DFT results

NiCl2 (10-14), reaction Ni(acnac)* + Cl* → Ni vacancy + NiCl(acnac)(g) (acnac = 4-iminopent-2-en-2-olate) at a top Ni atom (originally bonded to 5 Cl), periodic surface cell, 1.44 nm² in area
functional: r2SCAN+rVV10
remark: not checked against measurements; another spin state is close in energy
desorption energy of the etch product: 3.02 eV

dissociation of adsorbed Rh(hfac)(CO)2 into adsorbed Rh(CF3C(O)CC(CF3)O)(CO)2 and adsorbed H on Rh(111) carrying 11.4 preadsorbed Al atoms per nm², 1.57 nm² cell, hfac: hexafluoroacetylacetonate
functional: harmonic transition-state theory on rev-vdW-DF2
remark: this method missed its lab check on clean surfaces' barriers; the layer has a lower arrangement that the search missed; the surface itself rearranges; the layer rearranges into a higher form than its reference, and a lower one may exist; the search may have missed a lower arrangement of the layer; may be too fast, as any rise to the separated fragments isn't counted
log10 of the reaction probability per collision from the gas (300 °C): 0.0

amorphous InGaO_x (In/Ga = 2/1), In atom (bonded to 6 O at 2.11 to 2.29 Å), no defects, quench #3
functional: LAK on r2SCAN geometries
remark: such values missed their lab check, which had only other elements; a learned potential made the glass
quadrupole coupling C_Q of ¹¹⁵In: 130 MHz

amorphous oxide with a metal composition of In:Ga:Zn = 3:2:1, In atom (bonded to 5 O at 2.07 to 2.29 Å), no defects, quench #4
functional: LAK on r2SCAN geometries
remark: such values missed their lab check, which had only other elements; a learned potential made the glass
quadrupole coupling C_Q of ¹¹⁵In: 147 MHz

OH-terminated α-Al2O3(0001) with 15.3 bridging OH nm⁻², band of the C-O stretch of CO bonded to Ru (the lower in wavenumber of 2 such; one mode per cell) at the reacting site after the step Ru(dmbd)(CO)3 → Ru(dmbd)(CO)2* + CO (dmbd = 2,3-dimethylbutadiene), computational cell 1.4 nm² in area
functional: r2SCAN+rVV10
remark: the product may have lower forms
mean length of the stretching bonds: 1.158 Å
Cartesian force constant between the bond's two atoms (along the bond): 95.1 eV/Å²

wurtzite AlN [P63mc], Re on Al's site, net spin 2 μB at charge +2 and 1 μB at charge +1
functional: HISS
remark: such values missed their lab check
relaxation energy (charge +2, from the geometry of charge +1): 0.79 eV
Huang Rhys factor (charge +2, from the geometry of charge +1): 20
effective phonon energy (charge +2, along the +2/+1 configuration coordinate): 33 meV
relaxation energy (charge +1, from the geometry of charge +2): 0.81 eV
Huang Rhys factor (charge +1, from the geometry of charge +2): 20
effective phonon energy (charge +1, along the +2/+1 configuration coordinate): 33 meV

polar orthorhombic HfO2 [#29], defect pair of Sc on the Hf site and the O vacancy (ScHf–VO), charge-state-specific ground-state geometry
functional: DD-r2SCAN
remark: the supercell may bias an open shell's anisotropy; not checked against measurements
slope of the formation energy with tensile biaxial strain in the (001) plane (charge 0): 46 meV/%
slope of the formation energy with tensile strain under uniaxial stress along [100] (charge 0): 24 meV/%

zincblende SiGe, Mn on the Si site (MnSi), an ordered alloy, charge -2, spin 5/2, about Td symmetry, nucleus: Si with 4 Ge at 2.39 to 2.40 Å, 7.88 Å from the atom with the most spin, mean of 12 alike
functional: PBEsol on HSE06 geometries
net spin on the atom (in its Voronoi cell): 0.009 electrons

gas-phase electron-impact dissociative ionization e + Cr(CO)4(PF3) → Cr(CO)4⁺ + PF3 + 2e
functional: r2SCAN-D4//ωB97X-D3(BJ)
remark: not checked against measurements; a ground state's spin is unsure
thermochemical threshold energy at 0 K: 9.35 eV

single Ni adatom at a step along the close-packed direction of Ni(100)
functional: transition-state theory on r2SCAN+rVV10 with RPBE's prefactor
remark: this method missed its lab check on barriers
rate per path of hopping along the step's foot (25 °C): 9100 s⁻¹
rate per path of hopping along the step's foot (100 °C): 510000 s⁻¹
rate per path of hopping along the step's foot (250 °C): 5e+07 s⁻¹
rate per path of hopping along the step's foot (400 °C): 6.3e+08 s⁻¹

ZnInGaO4 [R3m], Ce on Zn's site, ordered model, charge +2
functional: PBEsol (partly with r2SCAN force constants) + T-matrix
remark: not checked against measurements; the defect's scattering is probably a little low; a charged defect's resonance can depend on the cell's size; the real, disordered material conducts heat much less well
lowest resonant phonon-scattering frequency (sharp or broad, from the scattering phase shifts): 1.8 THz

surface step Si2Cl6* → SiCl2SiCl3* + Cl* on the Ni termination of δ-Ni2Si(100) (cell axes b < a < c) covered beforehand with 3.8 CO per nm², slab area 1.05 × 10⁻¹⁴ cm² per cell
functional: RPBE//rev-vdW-DF2
remark: the layer rearranges into a higher form than its reference, and a lower one may exist; DFT didn't follow the whole path; the reactant is unbound in this method, so this means little
activation barrier from the adsorbed reactant: 1.22 eV

R3m InGaZnO4 with Tl substituted for 6.25% of the Ga atoms (7.7×10²⁰ cm⁻³), crystal with separate Ga and Zn layers, periodically repeated neutral dopants, lattice parameters fixed at the undoped r2SCAN values
functional: r²SCAN
remark: not checked against measurements
mean linear lattice strain if the cell were freed: 0.316 %
lattice strain along c if the cell were freed: 0.174 %
lattice strain perpendicular to c if the cell were freed: 0.387 %
linear lattice strain per dopant density: 4.12 Å³
computed change in the band gap from the dopants' lattice strain alone: -0.033 eV

rhombohedral AlLaO3, vanadium on the Al site
functional: DD-RSH-CAM
remark: less sure for a partly filled d or f shell; r2SCAN misplaces the host's 4f levels; the host's gap may be too wide; this method missed its lab check
transition level above valence band (+2/+1): 1.68 eV
transition level below conduction band (+2/+1): 4.74 eV
transition level above valence band (+1/0): 2.98 eV
transition level below conduction band (+1/0): 3.44 eV
transition level above valence band (0/-1): 4.99 eV
transition level below conduction band (0/-1): 1.43 eV

subsurface B_i beneath Al/Co-terminated CoAl(110), 1.5 B nm⁻², minimum-energy site for 2.15 Å ≤ depth ≤ 4.3 Å
functional: RPBE on rescaled rev-vdW-DF2 geometries
remark: the same calculation in rev-vdW-DF2 missed its lab check on pure metals; a whole plane shifted sideways, so it may depend on the slab's size
absorption energy (B taken from gaseous BH3 minus 3/2 H2, negative if exothermic): 1.59 eV
energy relative to B on the surface: 2.28 eV

amorphous In-Ga-Zn oxide (In:Ga:Zn = 4:1:1), In atom (with a share of the trapped electrons; neighbours O at 2.19, 2.22, 2.38 and 2.50 Å; nearest metal Ga at 2.70 Å; 1.72 Å from the defect) at an O vacancy holding one H (charge -1; as H on metal; the missing O was bonded to 2 In, 1 Ga and 1 Zn; nearest metals In at 1.7 Å, Ga at 1.8 Å, Zn at 2.3 Å, In at 2.5 Å and Zn at 3.8 Å)
functional: r²SCAN
remark: such values missed their lab check, which had only other elements; a learned potential made the glass; metals trap two of the electrons, and in HSE06 such forms are almost never as stable as charge +1
quadrupole coupling C_Q of ¹¹⁵In: -228 MHz
field-gradient asymmetry η: 0.53

bare Mo(110), O atom (bonded to C and Si, and to Mo of the surface; one of 2 alike) of intact adsorbed (3-aminopropyl)triethoxysilane, coverage 0.65 per nm²
functional: RPBE ΔSCF on r2SCAN+rVV10 geometries
remark: not checked against measurements
core-level O 1s binding-energy shift (relative to O bonded to C and Si in gaseous APTES, after adding the adsorbate-free surface's work function): 0.24 eV

NiAl [Pm-3m], I migration by the interstitial mechanism, at rest I takes a site of Al and pushes that atom out, under 1 bar each of HI and H2, as if the solution stayed dilute and no compound formed
functional: RPBE + harmonic transition-state theory on rescaled r2SCAN geometries and vibrations
remark: not checked against measurements; the lowest interstitial has a host atom off its site, which may take a high barrier to reach; the small cell strains the interstitial, raising its energy; the small cell strains the saddle, raising its energy; one saddle of the network is mostly a move of host atoms, with an assumed prefactor; reaching this path from the most stable site may cost more
log10 of the permeability in atoms/(m s) (100 °C): -114.6
log10 of the permeability in atoms/(m s) (400 °C): -55.8
log10 of the permeability in atoms/(m s) (800 °C): -28.6

rutile MgF2 [#136], O on the F site (OF)
functional: r²SCAN
remark: the spin is unsure
unpaired electrons (charge +3): 0.0

SiH2I2 adsorbed on the F-precovered Si-terminated C54-TiSi2(111) surface (15.4 F/nm²), slab area 1.36 × 10⁻¹⁴ cm² per cell
functional: optB88-vdW//rev-vdW-DF2
remark: the same calculation in rev-vdW-DF2 missed its lab check on clean surfaces; the surface itself rearranges; the layer rearranges into a lower form than its reference; the layer has a lower arrangement that the search missed; may include a further rebuilding of the surface
adsorption energy (negative if bound): -0.64 eV

amorphous oxide with a metal composition of In:Ga:Zn = 5:1:3, Ga atom (bonded to 5 O; 3.53 Å from the defect) at an O vacancy holding one H (charge +1; as H on metal; the missing O was bonded to 2 In and 2 Zn; nearest metals In at 1.9 Å, Zn at 2.0 Å, Zn at 2.4 Å, In at 2.6 Å and Ga at 3.5 Å)
functional: r²SCAN
remark: such values missed their lab check; a learned potential made the glass; the sign means little, as η is near 1
quadrupole coupling C_Q of ⁷¹Ga: -11.9 MHz
field-gradient asymmetry η: 0.97

CH3 adsorbate on Si-terminated NiSi2(111) bearing 15.6 Ni atoms nm⁻², slab area 1.15 × 10⁻¹⁴ cm² per cell
functional: rev-vdW-DF2
shortest bond from adsorbate C to surface Ni: 1.95 Å
C-H bond length within the adsorbate: 1.10 Å

gas-phase reaction Ta(N(CH3)2)5 + SiH3OH → Ta(N(CH3)2)4(OSiH3) + HN(CH3)2, second reactant: a molecular model of a lone silanol, in its smallest model; surface modeled: silica
functional: r2SCAN-D4//ωB97X-D3(BJ)
remark: not checked against measurements
reaction enthalpy at 298 K: -82.1 kJ/mol

CuCl (110), reaction Cu* + Cl* + H(Me2amd)(g) → Cu(Me2amd)* + HCl(g) (Me2amd = N,N'-dimethylacetamidinate) at a top Cu atom (originally bonded to 3 Cl), periodic surface cell, 1.60 nm² in area
functional: r2SCAN+rVV10
remark: not checked against measurements; the whole slab distorted, so it may not be the real surface
reaction energy of the ligand's uptake: -0.11 eV